NbTe4 in P4/mcc, #124 | r2SCAN+rVV10, for the best-conducting or the mean polarisation | lowest plasmon energy (best-conducting or mean polarization) 0.84 eV
AlNaTe2 in I4/mcm, #140 | B3LYP | high-frequency dielectric constant ε∞ 5.88 | minimum optical phonon frequency at q = 0 -37 1/cm | ω_max(Γ) with LO–TO splitting 342 1/cm
Zr3GeO8 in I-42m, #121, temperature: 600 | Boltzmann equation in the hybrid HSE06 | average lattice thermal conductivity at 600 K from the Boltzmann transport equation (HSE06) 2.22 W/(m K) | lattice contribution to the thermal conductivity at 600 K, minimized over direction (Boltzmann equation, HSE06 hybrid functional) 1.89 W/(m K) | anisotropy factor κ_lat(max)/κ_lat(min) at T = 600 K from the BTE with the HSE06 hybrid functional 1.26 | average fractional linewidth Γ/ω at T = 600 K from the HSE06 phonon BTE 7.33 % | HSE06 BTE fraction of phonon thermal conductivity arising from intermode tunneling at 600 K 40.75 %
Tb2SrSe4 (101) surface in Pnma, #62 | DFT (r2SCAN) | surface energy per unit area 0.65 J/m2